DFT results

## O vacancy near the amorphous HfO2/amorphous InGaZn4O7 interface, a-InGaZn4O7 side, 2.7 Å from interface 1, local coordination 1 Ga + 3 Zn
TASK results
remark: one site in one model; one charge is only metastable; the glass itself may hold the carrier; includes a wider rearrangement of the stack; not converged with the cell's size; a lower structure may be missing; the same calculation in HSE06 missed its lab check
ε(+2/+1) − E_VBM, a-InGaZn4O7: 2.99 eV

## H_i near the a-Al2O3/a-InGaZn4O7 interface, 4.4 Å from interface 2 in a-InGaZn4O7, bonded to 1 O for q = +1 and to 1 In + 1 Zn for q = -1
TASK results
remark: one site in one model; the glass itself may hold the carrier; its depth differs with its charge; the same calculation in HSE06 missed its lab check
ε(+1/-1) − E_VBM, a-InGaZn4O7: 2.12 eV